Task: estimate the PBE result for 3C-carborundum [F-43m, no. 216].
Answer: E − E(P63mc) 0.64 meV/atom

Q: What does SevenNet-l3i5 (machine-learned potential) give for wurtzite ZnS [P63mc] (started as wurtzite)?
A: The E − E(P63mc) is 6.67 meV/atom.

Q: What does PET-OMAD-S (machine-learned potential) give for wurtzite magnesium monosulfide [P63mc, no. 186] (input structure: wurtzite (B4))?
A: The E − E(P63mc) is -5.31 meV/atom.